Calculated properties

Ag substituting for Rh in V6RhGa (Pm-3) (1 in 4) was studied in r2SCAN+rVV10, where its mean density of states in a window of roughly ±0.4 eV centred on EF equals 1.091 states/eV per atom.
Within HSE06, Co substituting for Ag in AgNiTe2 (R-3m) (1 in 7) is found to have a mean density of states in a window of roughly ±0.4 eV centred on EF of 0.348 states/eV per atom.
Al₅AgCo (Cm) was studied in r2SCAN, where its mean density of states in a window of roughly ±0.4 eV centred on EF equals 0.366 states/eV per atom, its spin polarisation near the Fermi level equals -18.36 % and its maximum local spin moment equals 0.992 Bohr magnetons.
Neutral interstitial Ir (Irᵢ) in IrGe₄ (C2/c) (30-atom cell) was studied in HISS (remark: doubtful: the cells may differ in a second way, such as a distortion that only some of them made, so their differences needn't come from the stated change), where its mean density of states in a window of roughly ±0.4 eV centred on EF equals 0.145 states/eV per atom.
Within HSE06, Al₂ZnCu₄Ti (P4/mmm) is found to have a mean density of states in a window of roughly ±0.4 eV centred on EF of 0.317 states/eV per atom.
Al₃ReU₂ (P6₃/mmc) was studied in mBEEF, where its mean density of states in a window of roughly ±0.4 eV centred on EF equals 1.295 states/eV per atom, its spin polarisation near the Fermi level equals 66.52 % and its maximum local spin moment equals 2.322 Bohr magnetons.
A neutral Rh vacancy in MgRh4In3 (I4/mmm) (32-atom cell) was studied in r2SCAN, where its mean density of states in a window of roughly ±0.4 eV centred on EF equals 0.293 states/eV per atom.
Within AM05, a neutral Ga vacancy (site 3 of 3) in MgLa2Au3Ga4 (P-4m2) (30-atom cell) is found to have a mean density of states in a window of roughly ±0.4 eV centred on EF of 0.532 states/eV per atom.
Within r2SCAN+D3(BJ), Bi substituting for Pt (site 2 of 2) in ZrTa2Pt2Se10 (P3m1) (1 in 6) is found to have a mean density of states in a window of roughly ±0.4 eV centred on EF of 0.329 states/eV per atom.
Within PBEsol, Co2In2SnBi (Cm) is found to have a mean density of states in a window of roughly ±0.4 eV centred on EF of 0.778 states/eV per atom.
Within HSE06, Al₆Pt₉Pd (Cm) (middle pair) is found to have a mean density of states in a window of roughly ±0.4 eV centred on EF of 0.235 states/eV per atom.
Substitutional Cu on the Pt site (Cu_Pt) (next to 4 Mg and 8 Pt) in GaPt₆Mg (P4/mmm) (1 in 24) was studied in vdW-DF3-opt1, where its mean density of states in a window of roughly ±0.4 eV centred on EF equals 0.662 states/eV per atom.
Sr substituting for Ag in α′-Ag3In (Pm-3m) (1 in 24) was studied in PBEsol, where its mean density of states in a window of roughly ±0.4 eV centred on EF equals 0.330 states/eV per atom.
Within r2SCAN, substitutional Pd on the Si site (Pd_Si) in Ni₂HfSi₂ (I4/mmm) (5.56% Pd) is found to have a mean density of states in a window of roughly ±0.4 eV centred on EF of 0.557 states/eV per atom.
Within r2SCAN, Fe₈Mo₃Nb (P3m1) is found to have a mean density of states in a window of roughly ±0.4 eV centred on EF of 0.753 states/eV per atom, a spin polarisation near the Fermi level of 7.84 % and a maximum local spin moment of 2.740 Bohr magnetons.
Within LDA, substitutional Ga on the Ni site (Ga_Ni) in NiCo₂Fe (R3m) (25% Ga) is found to have a mean density of states in a window of roughly ±0.4 eV centred on EF of 1.300 states/eV per atom, a spin polarisation near the Fermi level of -24.41 %, a total magnetic moment per cell of 21.37 Bohr magnetons and a maximum local spin moment of 1.936 Bohr magnetons.
Substitutional Ni on the Fe site (Ni_Fe) (next to 4 Al and 8 Fe) in ordered Fe₃Ga₀.₅Al₀.₅ (P4/mmm) (16.7% Ni) was studied in PBEsol, where its mean density of states in a window of roughly ±0.4 eV centred on EF equals 0.762 states/eV per atom, its spin polarisation near the Fermi level equals -39.50 %, its total magnetic moment per cell equals 11.65 Bohr magnetons and its maximum local spin moment equals 2.350 Bohr magnetons.
Hf3SSe3Te2 (P3m1) was studied in rVV10, where its mean density of states in a window of roughly ±0.4 eV centred on EF equals 0.221 states/eV per atom.
Within PBEsol, a neutral La vacancy defect (Vac_La) in Pd₅PtLa₂ (Pbam) (32-atom cell) is found to have a mean density of states in a window of roughly ±0.4 eV centred on EF of 0.637 states/eV per atom.
Substitutional Ni on the Cu site (Ni_Cu) in GaCu₆O₈ (I4/mmm) (1 in 12) was studied in PBEsol, where its mean density of states in a window of roughly ±0.4 eV centred on EF equals 0.441 states/eV per atom.
B substituting for C in V4SnC2Se (P-6m2) (1 in 8) was studied in HSE06, where its mean density of states in a window of roughly ±0.4 eV centred on EF equals 0.381 states/eV per atom.
A neutral Co-on-Sc antisite (Co_Sc) in ZnCo₄Sc (F4̄3m) (24-atom cell) was studied in r2SCAN+rVV10, where its mean density of states in a window of roughly ±0.4 eV centred on EF equals 0.887 states/eV per atom, its spin polarisation near the Fermi level equals -59.85 %, its total magnetic moment per cell equals 27.34 Bohr magnetons and its maximum local spin moment equals 2.058 Bohr magnetons.
Substitutional Co on the Cu site (Co_Cu) in CuNi₉Nb₂ (P4/mmm) (1 in 4) was studied in r2SCAN, where its mean density of states in a window of roughly ±0.4 eV centred on EF equals 0.586 states/eV per atom, its spin polarisation near the Fermi level equals -21.63 %, its total magnetic moment per cell equals 3.728 Bohr magnetons and its maximum local spin moment equals 2.183 Bohr magnetons.
A neutral C interstitial in Zr4InTe8 (R-3m) (26-atom cell) was studied in PBEsol, where its mean density of states in a window of roughly ±0.4 eV centred on EF equals 0.345 states/eV per atom.